## Si: silicon with 1 P added and 3 Si removed, in charge state +1, structure b8f67a
PBEsol results
energy from the start: -0.85 eV